Calculated properties

We ran HSE06 + spin-orbit coupling on holes in GeSeS in P21/c and found that its S (600 K, doping 1e+18 cm⁻³) is 694 uV/K, its S (600 K, doping 1e+19 cm⁻³) is 497 uV/K, its S (600 K, doping 1e+20 cm⁻³) is 313 uV/K and its S (600 K, doping 1e+21 cm⁻³) is 162 uV/K.
We ran r2SCAN + spin-orbit coupling on positive charge carriers (holes) in monoclinic Ge3 O8 Zn2 in C2/m, monoclinic and found that its S (600 K, doping 1e+18 cm⁻³) is 728 uV/K, its S (600 K, doping 1e+19 cm⁻³) is 530 uV/K, its S (600 K, doping 1e+20 cm⁻³) is 332 uV/K and its S (600 K, doping 1e+21 cm⁻³) is 141 uV/K.
When conduction electrons in tetragonal H5 Mg1 Rb3 in I4/mcm, tetragonal is calculated with r2SCAN + spin-orbit coupling, the S (600 K, doping 1e+18 cm⁻³) is -669 uV/K, the S (600 K, doping 1e+19 cm⁻³) is -471 uV/K, the S (600 K, doping 1e+20 cm⁻³) is -276 uV/K and the S (600 K, doping 1e+21 cm⁻³) is -105 uV/K.
We ran HSE06 + spin-orbit coupling on electrons in BaYAgTeSe2 in Cmcm and found that its S (600 K, doping 1e+18 cm⁻³) is -556 uV/K, its S (600 K, doping 1e+19 cm⁻³) is -359 uV/K, its S (600 K, doping 1e+20 cm⁻³) is -172 uV/K and its S (600 K, doping 1e+21 cm⁻³) is -50 uV/K.
We ran r2SCAN + spin-orbit coupling on electrons in SrBiO2Cl in Cmcm and found that its S (600 K, doping 1e+18 cm⁻³) is -702 uV/K, its S (600 K, doping 1e+19 cm⁻³) is -504 uV/K, its S (600 K, doping 1e+20 cm⁻³) is -307 uV/K and its S (600 K, doping 1e+21 cm⁻³) is -115 uV/K.
When positive charge carriers (holes) in tetragonal Ag2 La2 O2 S1 Se1 in P4mm, tetragonal is calculated with HSE06 + spin-orbit coupling, the S (600 K, doping 1e+18 cm⁻³) is 601 uV/K, the S (600 K, doping 1e+19 cm⁻³) is 405 uV/K, the S (600 K, doping 1e+20 cm⁻³) is 226 uV/K and the S (600 K, doping 1e+21 cm⁻³) is 92 uV/K.
When holes in TlDyS2 in R-3m is calculated with r2SCAN + spin-orbit coupling, the S (600 K, doping 1e+18 cm⁻³) is 467 uV/K, the S (600 K, doping 1e+19 cm⁻³) is 273 uV/K and the S (600 K, doping 1e+20 cm⁻³) is 109 uV/K.
We ran r2SCAN + spin-orbit coupling on conduction electrons in tetragonal In2 Te4 Zn1 in P-42m, tetragonal (remark: The undoped crystal's own electrons and holes change the coefficient by 10 μV/K or more up to 10¹⁸ per cm³ at 900 K, and the second set's often at heavier doping and lower temperature too. Those values hang on the gap, and on giving electrons and holes the same relaxation time. r2SCAN usually makes a gap too narrow. HSE06 gives these bands a gap of 1.23 eV) and found that its S (600 K, doping 1e+18 cm⁻³) is -509 uV/K, its S (600 K, doping 1e+19 cm⁻³) is -314 uV/K and its S (600 K, doping 1e+20 cm⁻³) is -142 uV/K.
We ran r2SCAN + spin-orbit coupling on electrons in Ba2MgF6 in I4/mmm and found that its S (600 K, doping 1e+18 cm⁻³) is -536 uV/K, its S (600 K, doping 1e+19 cm⁻³) is -340 uV/K, its S (600 K, doping 1e+20 cm⁻³) is -158 uV/K and its S (600 K, doping 1e+21 cm⁻³) is -55 uV/K.
When electrons in Sn(SO3)2 in P21/c is calculated with r2SCAN + spin-orbit coupling, the S (600 K, doping 1e+18 cm⁻³) is -637 uV/K, the S (600 K, doping 1e+19 cm⁻³) is -439 uV/K, the S (600 K, doping 1e+20 cm⁻³) is -247 uV/K and the S (600 K, doping 1e+21 cm⁻³) is -88 uV/K.
We ran r2SCAN + spin-orbit coupling on positive charge carriers (holes) in rhombohedral B6 C1 in R-3m, rhombohedral (remark: The undoped crystal's own electrons and holes change the coefficient by 10 μV/K or more up to 10²¹ per cm³ at 300 K, up to 10²¹ at 600 K and up to 10²¹ at 900 K, and the second set's often at heavier doping and lower temperature too. Those values hang on the overlap, and on giving electrons and holes the same relaxation time. r2SCAN can close a real gap) and found that its S (600 K, doping 1e+18 cm⁻³) is 45 uV/K, its S (600 K, doping 1e+19 cm⁻³) is 46 uV/K, its S (600 K, doping 1e+20 cm⁻³) is 51 uV/K and its S (600 K, doping 1e+21 cm⁻³) is 72 uV/K.
We ran r2SCAN + spin-orbit coupling on positive charge carriers (holes) in trigonal Ba1 Mg1 O8 Si2 Sr2 in P-3m1, trigonal and found that its S (600 K, doping 1e+18 cm⁻³) is 824 uV/K, its S (600 K, doping 1e+19 cm⁻³) is 626 uV/K, its S (600 K, doping 1e+20 cm⁻³) is 427 uV/K and its S (600 K, doping 1e+21 cm⁻³) is 232 uV/K.
When conduction electrons in tetragonal O6 Sc2 W1 in P42/mnm, tetragonal is calculated with HSE06 + spin-orbit coupling, the S (600 K, doping 1e+18 cm⁻³) is -722 uV/K, the S (600 K, doping 1e+19 cm⁻³) is -524 uV/K, the S (600 K, doping 1e+20 cm⁻³) is -326 uV/K and the S (600 K, doping 1e+21 cm⁻³) is -133 uV/K.
We ran HSE06 + spin-orbit coupling on positive charge carriers (holes) in tetragonal Ba1 Pd1 Te1 in I41md, tetragonal and found that its S (600 K, doping 1e+18 cm⁻³) is 630 uV/K, its S (600 K, doping 1e+19 cm⁻³) is 433 uV/K, its S (600 K, doping 1e+20 cm⁻³) is 243 uV/K and its S (600 K, doping 1e+21 cm⁻³) is 92 uV/K.
When conduction electrons in monoclinic CdCN3H6I3 in Cc, monoclinic is calculated with r2SCAN + spin-orbit coupling, the S (600 K, doping 1e+18 cm⁻³) is -487 uV/K, the S (600 K, doping 1e+19 cm⁻³) is -292 uV/K, the S (600 K, doping 1e+20 cm⁻³) is -131 uV/K and the S (600 K, doping 1e+21 cm⁻³) is -64 uV/K.
We ran HSE06 + spin-orbit coupling on electrons in Sb2S3 in P21/m and found that its S (600 K, doping 1e+18 cm⁻³) is -588 uV/K, its S (600 K, doping 1e+19 cm⁻³) is -390 uV/K, its S (600 K, doping 1e+20 cm⁻³) is -203 uV/K and its S (600 K, doping 1e+21 cm⁻³) is -68 uV/K.
When conduction electrons in tetragonal As4 Cd1 In2 Sn1 in I-42m, tetragonal is calculated with r2SCAN + spin-orbit coupling (remark: The undoped crystal's own electrons and holes change the coefficient by 10 μV/K or more up to 10¹⁸ per cm³ at 600 K and up to 10¹⁸ at 900 K, and the second set's often at heavier doping and lower temperature too. Those values hang on the gap, and on giving electrons and holes the same relaxation time. r2SCAN usually makes a gap too narrow. HSE06 gives these bands a gap of 0.30 eV), the S (600 K, doping 1e+18 cm⁻³) is -83 uV/K and the S (600 K, doping 1e+19 cm⁻³) is -66 uV/K.
We ran r2SCAN + spin-orbit coupling on conduction electrons in orthorhombic Ge1 O1 in Pca21, orthorhombic and found that its S (600 K, doping 1e+18 cm⁻³) is -724 uV/K, its S (600 K, doping 1e+19 cm⁻³) is -527 uV/K, its S (600 K, doping 1e+20 cm⁻³) is -332 uV/K and its S (600 K, doping 1e+21 cm⁻³) is -159 uV/K.
We ran r2SCAN + spin-orbit coupling on positive charge carriers (holes) in monoclinic Sb2 Zn3 in C2/m, monoclinic (remark: The undoped crystal's own electrons and holes change the coefficient by 10 μV/K or more up to 10²⁰ per cm³ at 300 K, up to 10²⁰ at 600 K and up to 10²⁰ at 900 K, and the second set's often at heavier doping and lower temperature too. Those values, of which some even have their sign reversed, hang on the overlap, and on giving electrons and holes the same relaxation time. r2SCAN can close a real gap. HSE06 gives these bands no gap) and found that its S (600 K, doping 1e+18 cm⁻³) is -34 uV/K, its S (600 K, doping 1e+19 cm⁻³) is -28 uV/K, its S (600 K, doping 1e+20 cm⁻³) is 29 uV/K and its S (600 K, doping 1e+21 cm⁻³) is 49 uV/K.
We ran r2SCAN + spin-orbit coupling on conduction electrons in orthorhombic Al1 Cl4 Tl1 in Pnma, orthorhombic and found that its S (600 K, doping 1e+18 cm⁻³) is -738 uV/K, its S (600 K, doping 1e+19 cm⁻³) is -540 uV/K, its S (600 K, doping 1e+20 cm⁻³) is -340 uV/K and its S (600 K, doping 1e+21 cm⁻³) is -134 uV/K.
When electrons in BiNb3O9 in P21/m is calculated with r2SCAN + spin-orbit coupling, the S (600 K, doping 1e+18 cm⁻³) is -704 uV/K, the S (600 K, doping 1e+19 cm⁻³) is -506 uV/K, the S (600 K, doping 1e+20 cm⁻³) is -311 uV/K and the S (600 K, doping 1e+21 cm⁻³) is -132 uV/K.
We ran r2SCAN + spin-orbit coupling on conduction electrons in cubic As3 In4 P1 in P-43m, cubic (remark: The undoped crystal's own electrons and holes change the coefficient by 10 μV/K or more up to 10¹⁸ per cm³ at 900 K, and the second set's often at heavier doping and lower temperature too. Those values hang on the gap, and on giving electrons and holes the same relaxation time. r2SCAN usually makes a gap too narrow. HSE06 gives these bands a gap of 0.57 eV) and found that its S (600 K, doping 1e+18 cm⁻³) is -164 uV/K and its S (600 K, doping 1e+19 cm⁻³) is -69 uV/K.
We ran r2SCAN + spin-orbit coupling on conduction electrons in rhombohedral Hf1 O3 Sr1 in R-3c, rhombohedral and found that its S (600 K, doping 1e+18 cm⁻³) is -601 uV/K, its S (600 K, doping 1e+19 cm⁻³) is -405 uV/K, its S (600 K, doping 1e+20 cm⁻³) is -224 uV/K and its S (600 K, doping 1e+21 cm⁻³) is -94 uV/K.
When conduction electrons in Ruddlesden-Popper Sr2SnO4 in I4/mmm, tetragonal is calculated with r2SCAN + spin-orbit coupling, the S (600 K, doping 1e+18 cm⁻³) is -456 uV/K, the S (600 K, doping 1e+19 cm⁻³) is -262 uV/K and the S (600 K, doping 1e+20 cm⁻³) is -99 uV/K.
We ran HSE06 + spin-orbit coupling on positive charge carriers (holes) in hexagonal Mo1 N2 Zn1 in P63/mmc, hexagonal and found that its S (600 K, doping 1e+18 cm⁻³) is 536 uV/K, its S (600 K, doping 1e+19 cm⁻³) is 339 uV/K, its S (600 K, doping 1e+20 cm⁻³) is 159 uV/K and its S (600 K, doping 1e+21 cm⁻³) is 43 uV/K.
When holes in AgNO3 in R3c is calculated with HSE06 + spin-orbit coupling, the S (600 K, doping 1e+18 cm⁻³) is 848 uV/K, the S (600 K, doping 1e+19 cm⁻³) is 649 uV/K, the S (600 K, doping 1e+20 cm⁻³) is 451 uV/K and the S (600 K, doping 1e+21 cm⁻³) is 253 uV/K.
We ran r2SCAN + spin-orbit coupling on conduction electrons in triclinic Bi2 Rh1 in P-1, triclinic (remark: The undoped crystal's own electrons and holes change the coefficient by 10 μV/K or more up to 10²⁰ per cm³ at 300 K, up to 10²¹ at 600 K and up to 10²¹ at 900 K, and the second set's often at heavier doping and lower temperature too. Those values, of which some even have their sign reversed, hang on the overlap, and on giving electrons and holes the same relaxation time. HSE06 gives these bands no gap) and found that its S (600 K, doping 1e+18 cm⁻³) is 4 uV/K, its S (600 K, doping 1e+19 cm⁻³) is 4 uV/K, its S (600 K, doping 1e+20 cm⁻³) is 0 uV/K and its S (600 K, doping 1e+21 cm⁻³) is -29 uV/K.
We ran HSE06 + spin-orbit coupling on positive charge carriers (holes) in tetragonal Ag1 As1 In2 Te2 in I-4m2, tetragonal and found that its S (600 K, doping 1e+18 cm⁻³) is 352 uV/K, its S (600 K, doping 1e+19 cm⁻³) is 332 uV/K, its S (600 K, doping 1e+20 cm⁻³) is 176 uV/K and its S (600 K, doping 1e+21 cm⁻³) is 77 uV/K.
When holes in LiNO3 in R-3c is calculated with r2SCAN + spin-orbit coupling, the S (600 K, doping 1e+18 cm⁻³) is 895 uV/K, the S (600 K, doping 1e+19 cm⁻³) is 697 uV/K, the S (600 K, doping 1e+20 cm⁻³) is 499 uV/K and the S (600 K, doping 1e+21 cm⁻³) is 299 uV/K.
When conduction electrons in cubic Cd1 Li2 Sn1 in F-43m, cubic is calculated with HSE06 + spin-orbit coupling, the S (600 K, doping 1e+18 cm⁻³) is 31 uV/K, the S (600 K, doping 1e+19 cm⁻³) is 28 uV/K, the S (600 K, doping 1e+20 cm⁻³) is -2 uV/K and the S (600 K, doping 1e+21 cm⁻³) is -93 uV/K.
We ran r2SCAN + spin-orbit coupling on conduction electrons in monoclinic Bi2 O7 Si2 in C2/m, monoclinic and found that its S (600 K, doping 1e+18 cm⁻³) is -564 uV/K, its S (600 K, doping 1e+19 cm⁻³) is -367 uV/K, its S (600 K, doping 1e+20 cm⁻³) is -181 uV/K and its S (600 K, doping 1e+21 cm⁻³) is -56 uV/K.
We ran r2SCAN + spin-orbit coupling on conduction electrons in monoclinic Au2 B2 S3 Se1 in C2, monoclinic and found that its S (600 K, doping 1e+18 cm⁻³) is -448 uV/K, its S (600 K, doping 1e+19 cm⁻³) is -258 uV/K, its S (600 K, doping 1e+20 cm⁻³) is -137 uV/K and its S (600 K, doping 1e+21 cm⁻³) is -100 uV/K.